DFT results

With DFT (PBEsol), we obtain for the (100) 180° domain wall in tetragonal PbTiO₃ (with a and b clamped to SrTiO3) (remark: the same calculation in r2SCAN+rVV10 missed its lab check) a domain wall width 2ξ from a tanh fit of 3.6 Å.
With DFT (r2SCAN), we obtain for the 180° domain wall on (10-10) in R3c LiNbO₃ (the X wall) a domain wall width 2ξ from a tanh fit of 2.1 Å.
Calculations on the (100) 180° domain wall in tetragonal BaTiO₃ (εxx = εyy = -2.5%, polar axis along z) with DFT (PBEsol) (remark: the same calculation in r2SCAN+rVV10 missed its lab check) yield a domain wall width 2ξ from a tanh fit of 2.2 Å.
With DFT (r2SCAN), we obtain for the 180° domain wall on (10-10) in R3c LiTaO₃ (X-oriented 180° domain wall, biaxially strained by +3% transverse to the polar axis) a domain wall width 2ξ from a tanh fit of 2.7 Å.